First-principles data

Q: What does DFT-r2SCAN give for monoclinic NbO2 (C2, No. 5)?
A: The plasma frequency is 1.97 eV, the rms Fermi velocity is 4.04 ×10⁵ m/s, the resistivity times mean free path is 51.4 ×10⁻¹⁶ Ω m², the lowest plasma frequency is 0.66 eV, the highest plasma frequency is 3.18 eV and the resistivity times mean free path along best axis is 20.0 ×10⁻¹⁶ Ω m².